Simulation summary

Formula  Symmetry  System  Theory  Calculated min. direct gap [eV]  measured
Sr3V2O8  R-3m  -3% biaxial strain in the (10-10) plane  LC-ωPBE  11.05  unstrained Sr3V2O8 (rhombohedral, R-3m): optical gap 3.85 eV (fundamental absorption boundary, optical absorption)